Formula; Space group; Method; Electron effective mass [m_e]
Rb2Si3B2O10; Fdd2; DFT-r2SCAN; 0.50
monoclinic potassium sodium bromide K5NaBr6; C2/m; r2SCAN+rVV10; 0.38
tetragonal CeI2LaO2; P4mm; r2SCAN+rVV10; 2.80
Ca8H2As4O; I4/mmm; DFT-r2SCAN; 0.91
triclinic silver cobalt palladium fluoride Ag2CoPdF6; P-1; r2SCAN+U; 5.90
tetragonal Cl5Cs2OU; I4mm; r2SCAN+U; 13.00
monoclinic rubidium palladium oxide Rb6Pd2O5; Cm; DFT-r2SCAN; 4.40
monoclinic rubidium gallium bromide RbGaBr3; P21/c; r2SCAN+rVV10; 2.70
Cs6BaF8; Fm-3m; DFT-r2SCAN; 0.59
orthorhombic lead tin telluride PbSn3Te4; Cmmm; r2SCAN+rVV10; 0.18
monoclinic Ra2AlCmO5; P21/m; DFT-r2SCAN; 0.38
triclinic F3O3V2; P1; r2SCAN+U; 2.90
orthorhombic B2Cs2LaLiO6; Pbcm; DFT-r2SCAN; 1.30
K3NaV2O7; C2/m; DFT-r2SCAN; 6.70
orthorhombic scandium aluminum selenide Sc3AlSe6; Cmc21; DFT-r2SCAN; 1.00
monoclinic C14H14Cl2Sn; C2/c; r2SCAN+rVV10; 3.10
monoclinic KClO3; P21/m; DFT-r2SCAN; 2.20
monoclinic sodium cerium cadmium selenide Na2CeCdSe4; P2/m; r2SCAN+rVV10; 35.00
Ca3PN; Pnma; DFT-r2SCAN; 0.58
trigonal ordered Rb1.5K0.5SeO3; P-3m1; DFT-r2SCAN; 1.80
orthorhombic potassium lead bromide KPbBr3; Cmcm; r2SCAN+rVV10; 0.56
C13H13N5O6; P-1; r2SCAN+rVV10; 10.00
orthorhombic magnesium aluminum chromium oxide MgAlCrO4; Imma; r2SCAN+U; 1.60
rhombohedral O24P6Sn3W; R3; DFT-r2SCAN; 19.00